* orthorhombic Al3As2P(110) slab (Cmc21, #36), slab thickness = 11.9 Å: PBEsol surface formation energy 0.80 J/m2